DFT results

When Zr3GeO8 in I-42m is calculated with DFT-HSE06, the calculated maximum gap around the Fermi energy is 5.747 eV and the calculated energy gap between occupied and unoccupied states is 5.747 eV.
When Mo2W2Ta3 in Fmmm is calculated with HISS, the calculated energy band gap is 0.0 eV.
When Al5V in P6_322 is calculated with DFT-PBEsol, the elastic stiffness constant C13 is 70.45 GPa, the elastic stiffness constant C33 is 206.8 GPa, the elastic stiffness constant C44 is 79.57 GPa, the maximum spin magnetic moment on a single atom is 0.272 Bohr magnetons, the Poisson's ratio (Hill) is 0.240 and the longitudinal sound velocity vl (polycrystalline) is 7.691 km s⁻¹.
When a (100)-oriented Pd2YGe2 surface in I4/mmm (4.2 Å film) is calculated with r²SCAN+SOC (remark: doubtful), the electronic DOS in a window of about ±0.2 eV centered on the Fermi energy is 0.611 states/eV per atom.
When a (110) film of Au5CuBi4 (about 12 Å thick, with Sb for the outermost Bi) is calculated with DFT-PBEsol, the work function is 4.6 eV.
We ran DFT-r2SCAN on Ni4W3NbGe4 in Pm and found that its electronic DOS in a window of about ±0.4 eV centered on the Fermi energy is 0.433 states/eV per atom and its enthalpy of mixing ΔH_mix from the Pnma end members NbNiGe and WNiGe is -9.029 meV atom⁻¹.
When TiWN in I41md is calculated with DFT-PBEsol, the wavenumber of the lowest-lying optical phonon at the Brillouin zone centre (negative if imaginary) is 122.7 1/cm.
When Ta substituting for La in rhombohedral LaAlO3 in R-3c (1 in 8) is calculated with DFT (LDA), the total spin magnetic moment of the cell is 1.998 Bohr magnetons and the maximum spin magnetic moment on a single atom is 1.198 Bohr magnetons.
When a (001)-oriented InIrO4 surface in P2_1/c (7.8 Å film) is calculated with TASK, the valence band maximum below the vacuum level is 5.5 eV.
When a neutral Sr vacancy defect (v_Sr) (next to 3 Ba and 5 Sr) in Sr7Ba2 in P-3m1 (36-atom cell) is calculated with HISS, the electronic DOS in a window of about ±0.4 eV centered on the Fermi energy is 1.303 states/eV per atom.
When Pd replacing Ni (Pd_Ni) (site 1 of 2) in Ni6TaHf in P-6m2 (1 in 18) is calculated with DFT-r2SCAN, the ΔE_sub is 0.0 eV.
When neutral H in an interstitial position (H_i) in PbSr3Te4 in Pmmm (32-atom cell) is calculated with r²SCAN+rVV10, the total spin magnetic moment of the cell is 1 Bohr magnetons and the maximum spin magnetic moment on a single atom is 0.347 Bohr magnetons.
We ran DFT-HSE06 on a (110)-oriented HgCu2SiS2Se2 surface in Fmm2 (8.3 Å film) and found that its valence band maximum below the vacuum level is 6.1 eV.
When a (11-20)-cut slab of ZnCu2PdY4 (about 7 Å thick ({110} on the underlying cubic axes)) is calculated with DFT-r2SCAN, the calculated energy band gap is 0.0 eV.
When a (110)-oriented Ni5As surface in C2/m (4.1 Å film) is calculated with r²SCAN+rVV10, the work function is 5.0 eV.
When O replacing F (O_F) in HgScRbF6 in P312 (16.7% O) is calculated with evGW0@r²SCAN, the calculated maximum gap around the Fermi energy is 5.372 eV and the calculated energy gap between occupied and unoccupied states is 5.372 eV.
When Te substituting for Ir in IrO2 in P42/mnm (1 in 16) is calculated with r²SCAN+D3(BJ)-ATM, the electronic DOS in a window of about ±0.4 eV centered on the Fermi energy is 0.436 states/eV per atom.
We ran DFT-r2SCAN on S replacing Se (S_Se) (next to 4 Cu) in ordered Cu2Te0.5Se2.5 in Pmmn (1 in 20) and found that its lattice constant a is 7.709 Å, its unit cell dimension b is 8.256 Å, its c lattice constant is 6.533 Å, its avg. dopant–NN distance (4 neighbors) is 2.271 Å and its change in cell volume per atom is -0.839 %.
We ran HSE12 on a (010)-oriented Pb2CaTe3 surface in Immm (9.6 Å film) and found that its electron affinity is 3.2 eV.
We ran DFT-HSE06 on AlLi2BS4 in I-4 and found that its calculated maximum gap around the Fermi energy is 4.059 eV and its calculated energy gap between occupied and unoccupied states is 4.059 eV.
We ran DFT-r2SCAN on a (010)-oriented WSb2S surface in C2/m (6.4 Å film) and found that its surface energy per unit area is 0.9 J/m².
When Sn2InTlTi2 in Pm is calculated with PET-OMat-S (machine-learned potential) (remark: doubtful: the cell and its end members may not have kept one structure), the enthalpy of mixing ΔH_mix from the Cmcm end members TiInSn and TiTlSn is 60.41 meV atom⁻¹.
When Sr2NiCu3Si2 in P3m1 is calculated with SCAN+rVV10, the electronic DOS in a window of about ±0.2 eV centered on the Fermi energy is 0.376 states/eV per atom.
When Fr2TeS2 in Cmc2_1 is calculated with DFT-HSE06, the cell volume per atom is 40 Å³/atom.